Calculated properties

| compound | symmetry | system | theory | me* [m0] |
|---|---|---|---|---|
| SrMoS4 | I41/amd | +4.5% biaxial strain in the (001) plane, other dimensions held | DFT-HSE06 | 0.68 |
| CaSc2O4 | Pnma | +4.5% uniaxial strain along [010] | DFT-PBEsol | 0.99 |